DFT results

r2SCAN+rVV10 run on AgZn2GaTe4 in I-42m finished: net magnetic moment μ = 0.00 μB per atom